LaSbSiO6 (P312, trigonal), temperature: 300; r2SCAN; r2SCAN BTE lattice thermal conductivity along c at 300 K: 7.63 W/(m·K)